AgGaGe2As4 (I-4) | r2SCAN+rVV10 | atomic volume 23 Å^3/atom
lithium hexafluoroarsenate(V) (R-3) | r2SCAN | atomic volume 12 Å^3/atom
MnNbP2O6 (P-6c2) | r2SCAN+U+rVV10 | atomic volume 12 Å^3/atom
SrMnO2(SO4) (P-1) | r2SCAN+U | atomic volume 12 Å^3/atom